adsorbate-free Ir(111), O atom (in C5O5W; bonded to C; O-C 1.17 Å; one of 2 alike) of the adsorbed product of the step W(CO)6 → W(CO)5* + CO*, coverage 0.98 per nm²
functional: RPBE ΔSCF on r2SCAN+rVV10 geometries
remark: its lab check passed, but had no case like this; the product may have lower forms
core-level O 1s binding energy (from the Fermi level, calibrated to one measured line): 530.82 eV

C (Fd-3m, #227), (H_i–N_C) defect complex, net spin 1 μB at charge +1 and 0 μB at charge 0
functional: r2SCAN meta-GGA
remark: this method missed its lab check
transition level above valence band (+1/0): 0.42 eV
transition level below conduction band (+1/0): 3.93 eV

clean (110) surface of molybdenum, one impact of a neutral 50 eV Ar atom, incident along the normal, on a line that passes 1.56 Å from Mo at the top and 1.68 Å from Mo at the top, slab at 0 K, at the moment of the greatest force on the projectile
functional: PBEsol on r2SCAN geometries
remark: not checked against measurements; one trajectory, not a mean
potential energy (relative to the slab at rest and the projectile far away): 27.60 eV

surface step Ni(PF3)4(ads) → Ni(PF3)3(ads) + PF3(ads) on Al/Ni-terminated NiAl(110) with a preadsorbed PF3 coverage of 1.8 nm⁻², 1.64 nm² cell
functional: r2SCAN+rVV10//rev-vdW-DF2
remark: the same calculation in rev-vdW-DF2 missed its lab check on clean surfaces' barriers
activation barrier from the adsorbed reactant: 1.56 eV
energy of the transition state relative to the gas-phase reactant: 0.89 eV
energy of the transition state less that on the clean surface, both relative to the gas: -0.11 eV

monoclinic ZrO2 (P2_1/c, #14), (Ge_Zr–Ge_Zr) defect complex, charge +1, spin 1/2, about Ci symmetry, nucleus: Zr with 7 O at 2.02 to 2.72 Å, 2.72 Å from the atom with the most spin, mean of 2 alike
functional: DD-PBE0 on HSE06 geometries
quadrupole coupling eQVzz/h of ⁹¹Zr: -56.5 MHz
net spin on the atom (in its Voronoi cell): -0.002 electrons

monoclinic HfO2 (P21/c), Ba on Hf's site next to Sn on Hf's site, charge -1, spin 1/2, about C1 symmetry, nucleus: O with 1 O at 2.04 Å and 3 Hf at 2.11 to 2.23 Å, with the most spin
functional: r2SCAN on HSE06 geometries
remark: in a test radical the isotropic part was over 25% off the all-electron value
isotropic ¹⁷O hyperfine coupling a: -103 MHz
axial ¹⁷O hyperfine coupling b (A∥ = a + 2b): -86.1 MHz

β-Ga2O3, (Vac_O–Sn_Ga) defect complex, on the Ga site with 4 O neighbours at a mean 1.84 Å and the O site with 3 Ga neighbours at a mean 1.91 Å, net spin 1 μB at charge +2 and 0 μB at charge +1, in a metastable form at charge +2
functional: HISS
remark: one charge is never the lowest (negative U); the pair isn't bound at some charges; the host also self-traps holes; such values missed their lab check
emission width at 0 K (hole capture at charge +1): 0.48 eV

2H-WS2 (P63/mmc) with Zr on 4.17% of the W sites (7.7×10²⁰ cm⁻³), bulk layered crystal, periodic array of neutral dopants, at the undoped r2SCAN+rVV10 lattice, no spin-orbit coupling
functional: HSE06 on r2SCAN+rVV10 geometries
remark: not checked against measurements; the valence band edge is ill-defined
shift on doping of the lowest level into which the valence band edge splits: -0.705 eV
spectral weight of the lowest level into which the valence band edge splits: 15 %
shift on doping of the second-lowest level into which the valence band edge splits: 0.269 eV
spectral weight of the second-lowest level into which the valence band edge splits: 83 %

the aqueous oxidation of the Si-Si bond of SiHF2-SiH3 (a cluster model of silicon) by H2O2 with NH3, 3 further explicit waters, etchant at 1 mol/L, its parts already together, multistep oxidation
functional: DLPNO-CCSD(T)/CBS//B3LYP-D4 plus ωB97M-V/SMD solvation
remark: this method missed its lab check
Gibbs energy barrier at 25 °C (largest rise from the reactants or any minimum reached first): 38.0 kJ/mol
log10 of the Eyring rate per bond in s⁻¹ (25 °C, 1 mol/L of preassociated etchant): 6.1

amorphous In-Zn-O with In:Zn = 1:2, Zn atom (with a share of the trapped electrons; neighbours O at 1.95, 2.01 and 2.07 Å; nearest metal Zn at 2.53 Å; 1.65 Å from the defect) at an O vacancy (charge 0; the missing O was bonded to 1 In and 3 Zn; nearest metals Zn at 1.5 Å, Zn at 1.7 Å, Zn at 1.8 Å, In at 2.8 Å and In at 2.9 Å)
functional: HSE06 ΔSCF on r2SCAN geometries
remark: not checked against measurements; a learned potential made the glass
core-level Zn 2p binding-energy shift (relative to its element's mean in the defect-free film): 0.09 eV

cubic GaAs, (Si_Ga–Cu_Ga) defect complex, charge -1, Cs symmetry, local vibrational mode: the 3rd highest of 3
functional: HSE06 at r2SCAN's lattice
harmonic wavenumber (64-site cell, one k-point): 368 cm-1

amorphous SiO2 surface bearing 4.1 OH per square nanometer, etch step (*O)SiF3 + HCl(g) + NH3(g) → *OH + NH3(g) + SiClF3(g) (HCl breaking the last Si-O back bond, with NH3 as the proton's relay; once the site has reacted with 2 HF), at the Si that starts bonded to F at 1.56, F at 1.57, F at 1.57 and O at 1.60 Å, whose 1.60 Å bond breaks, 1.45 nm² cell
functional: r2SCAN+rVV10
remark: not checked against measurements; one patch of a glass that a learned potential made; one site of one small amorphous model; the product is barely a minimum; the surface is metastable, as it has a lower form
reaction energy (from the separated reactants to the adsorbed products, before desorption): -0.52 eV
desorption energy of both gaseous products: 0.87 eV

otherwise H-covered Si(001)-2×1, band of the symmetric Ge-H stretch of GeH3 bonded to Si (one mode per cell) at the reacting site after the step Ge2H6(g) → GeH3* + GeH3* (at the two atoms of one dimer (bare Si and bare Sn)), 2.4 nm² cell
functional: r2SCAN+rVV10
remark: the product may have lower forms
mean length of the stretching bonds: 1.531 Å
Cartesian force constant between the bond's two atoms (along the bond): 15.6 eV/Å²

near-interface O vacancy in HfSiO4/Si(001), 0.4 Å into the amorphous HfSiO4 from interface 1, the upper (001) face of Si against HfSiO4, total charge 0, reaction: the O vacancy + H2 → 2 H on its cations
functional: r2SCAN+rVV10 + transition-state theory with a kT/h prefactor
remark: one path at one site in one model; not checked against measurements
log10 of the zero-point-corrected forward rate per second (at 125 °C): 4.2
log10 of the zero-point-corrected forward rate per second (at 400 °C): 8.0
log10 of the zero-point-corrected reverse rate per second (at 125 °C): 1.3
log10 of the zero-point-corrected reverse rate per second (at 400 °C): 6.3

amorphous Ga-Zn-O with Ga:Zn = 5:1, O atom (of a hydroxyl; neighbours Ga at 1.82 Å (which has 4 O), Ga at 1.97 Å (6 O); H at 0.979 Å; 0.98 Å from the defect) at interstitial H (charge +1; as a hydroxyl; nearest metals Ga at 2.3 Å, Ga at 2.4 Å, Ga at 2.5 Å, Ga at 2.5 Å and Ga at 3.1 Å), 1 eV broadening, energy scale calibrated to ZnO's measured peak
functional: r2SCAN with a full core hole
remark: such values missed their lab check; a learned potential made the glass
onset of the O K-edge absorption (where the cross-section reaches 0.25 Mb): 534.14 eV
centroid of the O K-edge absorption (over 528 to 548 eV): 540.13 eV
peak energy of the O K-edge absorption (1st of 3 peaks): 537.5 eV
peak energy of the O K-edge absorption (2nd of 3 peaks): 543.1 eV
peak energy of the O K-edge absorption (3rd of 3 peaks): 547.2 eV

(OH + H)/AlN(10-10) at full coverage (one OH atop each surface Al, one H atop each surface N), band of the bend of NH bonded to three Al (the higher in wavenumber of 2 such; one mode per cell) at the reacting site before the step O-H* + MoO2Cl2 → O-MoO2Cl* + HCl, 0.9 nm² cell
functional: rev-vdW-DF2
remark: not checked against measurements
infrared intensity (per cell, field normal to the surface): 0.0 km/mol